{"compound": "Ta6NbAl", "space_group": "Cmmm", "method": "r2SCAN", "volume [Å³/atom]": 18}
{"compound": "MgCuP", "space_group": "P-62m", "method": "r2SCAN", "mean Bader basin volume (Mg) [Å³]": 5.6, "mean Bader basin volume (Cu) [Å³]": 13.7, "mean Bader basin volume (P) [Å³]": 24.4}
{"compound": "Mg2In3TiS8", "space_group": "R-3m", "method": "r2SCAN", "hole mass (in the ab plane) [m_e]": 7.7, "hole mass (along c) [m_e]": 6.9}
{"compound": "C9H10ClCuNO3P", "space_group": "P-1", "method": "HSE06", "theoretical band gap [eV]": 3.4}
{"compound": "Na3MoF7", "space_group": "Cm", "method": "r2SCAN+U", "electrons per atom (filled shells, Mo 4d)": 3.4, "band centre from the valence band top (filled shells, Mo 4d) [eV]": -3.62, "electrons per atom (filled shells, F 2p)": 5.7, "band centre from the valence band top (filled shells, F 2p) [eV]": -3.79}
{"compound": "TaCuAu4", "space_group": "P4/mmm", "method": "r2SCAN", "electrons per atom (filled shells, Ta 5d)": 4.1, "band centre from the Fermi level (filled shells, Ta 5d) [eV]": -2.69, "electrons per atom (filled shells, Cu 3d)": 9.8, "band centre from the Fermi level (filled shells, Cu 3d) [eV]": -2.49, "electrons per atom (filled shells, Au 5d)": 9.7, "band centre from the Fermi level (filled shells, Au 5d) [eV]": -4.85}
{"compound": "HfTa5Mo6", "space_group": "Immm", "method": "r2SCAN", "states at Fermi level with spin-orbit coupling [per eV per atom]": 0.84}
{"compound": "Y8Ge5Te", "space_group": "I-4", "method": "r2SCAN", "net spin moment (with spin-orbit coupling) [μB per formula unit]": 1.97}
{"compound": "BaCuGe2", "space_group": "R-3m", "method": "r2SCAN", "nearest neighbours (Cu–Ge) [Å]": 2.52, "nearest neighbours (Ba–Ge) [Å]": 3.31}
{"compound": "Cu2GaSnTe4", "space_group": "I-42m", "method": "r2SCAN+rVV10", "reflectance (450 nm) [%]": 33, "reflectance (550 nm) [%]": 34, "reflectance (633 nm) [%]": 35, "reflectance (650 nm) [%]": 34}
{"compound": "Tl2O", "space_group": "R-3m", "method": "r2SCAN+rVV10", "bulk modulus [GPa]": 29}
{"compound": "Pd(AsF6)2", "space_group": "P-1", "method": "r2SCAN+rVV10", "electrons per atom (filled shells, Pd 4d)": 8.2, "band centre from the valence band top (filled shells, Pd 4d) [eV]": -1.17, "electrons per atom (filled shells, As 4s)": 0.6, "band centre from the valence band top (filled shells, As 4s) [eV]": -9.70, "electrons per atom (filled shells, As 4p)": 0.9, "band centre from the valence band top (filled shells, As 4p) [eV]": -5.87}
{"compound": "Mo2AlGe3", "space_group": "P1", "method": "r2SCAN", "electrons per atom (filled shells, Ge 4p)": 2.6, "band centre from the Fermi level (filled shells, Ge 4p) [eV]": -4.26}
{"compound": "La2MgInN", "space_group": "P4/mmm", "method": "r2SCAN", "permittivity at 633 nm (ε1)": 1.9, "permittivity at 633 nm (ε2)": 19}
{"compound": "MgMnPd2", "space_group": "I4/mmm", "method": "r2SCAN", "net moment [μB/atom]": 0.0}
{"compound": "VFeAu", "space_group": "I4mm", "method": "r2SCAN", "colour CIELAB (L*)": 81, "colour CIELAB (a*)": -3, "colour CIELAB (b*)": 6, "colour CIELAB (C*)": 7}
{"compound": "Ba2PtBiN", "space_group": "P4/mmm", "method": "r2SCAN+rVV10", "states at the Fermi level [per eV per atom]": 0.26}
{"compound": "Ca3CoScO6", "space_group": "R-3c", "method": "r2SCAN+U", "elastic constant (C11) [GPa]": 239, "elastic constant (C12) [GPa]": 88.7, "elastic constant (C13) [GPa]": 70.0, "elastic constant (C33) [GPa]": 353, "elastic constant (C44) [GPa]": 84.6, "elastic constant (C14) [GPa]": 15.1}
{"compound": "Ti2Ni2Pd", "space_group": "P4/mbm", "method": "r2SCAN", "elastic constant (C11) [GPa]": 288, "elastic constant (C12) [GPa]": 134, "elastic constant (C13) [GPa]": 139, "elastic constant (C33) [GPa]": 236, "elastic constant (C44) [GPa]": 76.7, "elastic constant (C66) [GPa]": 92.9}
{"compound": "Zr6RuGe2", "space_group": "P-62m", "method": "r2SCAN", "states at the Fermi level per eV per atom of its element (Zr 4d)": 1.27, "states at the Fermi level per eV per atom of its element (Ru 4d)": 0.78, "states at the Fermi level per eV per atom of its element (Ge 4s)": 0.014, "states at the Fermi level per eV per atom of its element (Ge 4p)": 0.36}
{"compound": "Sr5Rh14B10", "space_group": "Fmmm", "method": "r2SCAN", "resistivity times mean free path along worst axis [×10⁻¹⁶ Ω m²]": 49.9}
{"compound": "Rh3PdSn2", "space_group": "Cmmm", "method": "r2SCAN", "interband ε2 (3 eV)": 12, "interband ε2 (5 eV)": 9.3}
{"compound": "Mg4NiCu2", "space_group": "R-3m", "method": "r2SCAN", "permittivity at 633 nm (ε1)": -12, "permittivity at 633 nm (ε2)": 17}
{"compound": "Ba2NpSe2S2", "space_group": "I4/mmm", "method": "r2SCAN+rVV10", "mean electron mass [m_e]": 2.80}
{"compound": "C12H21NO", "space_group": "P-1", "method": "r2SCAN+SOC", "r2SCAN gap with the coupling [eV]": 5.60}
{"compound": "Hf2Ti4In3N3", "space_group": "C2/c", "method": "r2SCAN", "states at the Fermi level [per eV per atom]": 0.47}
{"compound": "La2IrZn3Ga4", "space_group": "P-4m2", "system": "193Ir Mössbauer spectrum", "method": "r2SCAN", "isomer shift against Ir metal (Ir) [mm/s]": 0.24}
{"compound": "Ru3Se8", "space_group": "R-3", "method": "r2SCAN", "field gradient Vzz (Ru) [×10²¹ V/m²]": 4.86, "field gradient's asymmetry (Ru)": 0.31, "quadrupole coupling size (Ru) [MHz]": 54.0, "highest NQR line (Ru) [MHz]": 15.9}
{"compound": "In3SnSe6", "space_group": "P2_1/m", "method": "r2SCAN+rVV10", "remark": "elastically unstable", "density [g/cm³]": 6.09}
{"compound": "Ti5Ta2FeCo2", "space_group": "P4/mbm", "method": "r2SCAN", "states at the Fermi level per eV per atom of its element (Ti 3d)": 0.76, "states at the Fermi level per eV per atom of its element (Ta 5d)": 1.26, "states at the Fermi level per eV per atom of its element (Fe 3d)": 0.57, "states at the Fermi level per eV per atom of its element (Co 3d)": 0.44}
{"compound": "C20H16Cl2N2O4Zn2", "space_group": "P-1", "method": "HSE06", "theoretical band gap [eV]": 4.5}
{"compound": "Ca2LaAg2Al7", "space_group": "R-3m", "method": "r2SCAN", "bulk modulus [GPa]": 74}